Simulation summary

Within HSE06, the (001) face of orthorhombic potassium thallium chloride (K2TlCl3) [Immm, #71] (thickness t = 6.7 Å) is found to have a mean nearest-neighbour (NN) spacing of 3.153 Å, a film thickness (nucleus to nucleus) of 4.543 Å and a minimum interatomic distance of 3.105 Å.
Within r²SCAN, the (100) surface of MgZr3N4 [I4/mmm] (11.3 Å film) is found to have a mean nearest-neighbour (NN) spacing of 2.205 Å, a film thickness (nucleus to nucleus) of 9.094 Å and a minimum interatomic distance of 2.098 Å.